Computed values

Q: What does harmonic transition-state theory on r2SCAN+rVV10//rev-vdW-DF2 give for the step N2O* → N2* + O* on p-cymene-precovered Ru(0001) (0.6 p-cymene/nm²) (1.59 nm² cell, cymene: p-cymene) (remark: the same calculation in rev-vdW-DF2 missed its lab check on clean surfaces' barriers)?
A: The log10 k_f(200 °C) in s⁻¹ is 11.2, the log10 k_f(300 °C) in s⁻¹ is 11.5, the log10 k_f(400 °C) in s⁻¹ is 11.7 and the log10 of the backward rate constant in site⁻¹ s⁻¹ at 300 °C and unit coverages is -15.3.

Task: estimate the harmonic transition-state theory on RPBE//rev-vdW-DF2 result for dissociation of adsorbed BH2OC(CH3)(CHC(CH3)(O)) into adsorbed BHOC(CH3)(CHC(CH3)(O)) and an adsorbed H atom on the (111) surface of Ir (remark: a lower, chelated state may have been missed; the barrier may be far too high, as the path may not begin at the reactant's lowest pose; an earlier saddle may be higher).
Answer: log10 k_f(200 °C) in s⁻¹ 10.5, log10 k_f(300 °C) in s⁻¹ 11.0 and log10 k_f(400 °C) in s⁻¹ 11.3

Task: estimate the harmonic transition-state theory on rev-vdW-DF2 result for HI* → H* + I* on CO-precovered Mo(110) (12.5 CO/nm²) (supercell area of 1.12 nm²) (remark: this method missed its lab check on clean surfaces' barriers; the saddle is mainly another motion than the bond's breaking).
Answer: log10 k_f(200 °C) in s⁻¹ 4.1, log10 k_f(300 °C) in s⁻¹ 5.4, log10 k_f(400 °C) in s⁻¹ 6.2, log10 of the backward rate constant in site⁻¹ s⁻¹ at 300 °C and unit coverages -3.1 and log10 of the unblocked reaction probability per gas-surface encounter at 300 °C (no blocking by the layer) -7.3

Q: What does harmonic transition-state theory on optB88-vdW//rev-vdW-DF2 give for the reaction Rh(MeCp)(chd)* + H* → Rh(chd)* + MeCpH* on Rh(111) precovered with 10.2 H per nm² (1.57 nm² cell, MeCpH: 1-methylcyclopentadiene, chd: 1,3-cyclohexadiene) (remark: the same calculation in rev-vdW-DF2 missed its lab check on clean surfaces' barriers; the path may rise further; the barrier may be too low, as DFT didn't follow the whole path; only an estimate, as no saddle converged; may be too fast, as any rise to the separated fragments isn't counted)?
A: The 200 °C forward rate constant per site at unit coverages, log10(k/s⁻¹) is 6.4, the 300 °C forward rate constant per site at unit coverages, log10(k/s⁻¹) is 7.5 and the 400 °C forward rate constant per site at unit coverages, log10(k/s⁻¹) is 8.2.

Q: What does harmonic transition-state theory on rev-vdW-DF2 give for the surface reaction SiClF2_ads → SiClF_ads + F_ads on CoSi2(110), Co/Si termination (remark: this method missed its lab check on barriers)?
A: The log10 k_f(200 °C) in s⁻¹ is 7.8, the log10 k_f(300 °C) in s⁻¹ is 8.7, the log10 k_f(400 °C) in s⁻¹ is 9.3 and the log10 of the backward rate constant in site⁻¹ s⁻¹ at 300 °C and unit coverages is 11.3.

Q: What does harmonic transition-state theory on RPBE//rev-vdW-DF2 give for the reaction Al(C2H5)3I* + Cu* → Al(C2H5)2I* + Cu(C2H5)* on Al/Cu-terminated θ-CuAl2(101) (remark: a lower path, on which other bonds change too, may exist; only an estimate, as no saddle converged)?
A: The 200 °C forward rate constant per site at unit coverages, log10(k/s⁻¹) is 5.5, the 300 °C forward rate constant per site at unit coverages, log10(k/s⁻¹) is 6.7 and the 400 °C forward rate constant per site at unit coverages, log10(k/s⁻¹) is 7.6.

Q: What does harmonic transition-state theory on RPBE//rev-vdW-DF2 give for the reaction AlH(iPr-amd)* → Al(iPr-amd)* + H* on Al-terminated NiAl(100) (iPr-amd: N,N'-diisopropylacetamidinate)?
A: The log10 k_f(200 °C) in s⁻¹ is 2.9, the log10 k_f(300 °C) in s⁻¹ is 4.8, the log10 k_f(400 °C) in s⁻¹ is 6.2 and the log10 of the backward rate constant in site⁻¹ s⁻¹ at 300 °C and unit coverages is 5.5.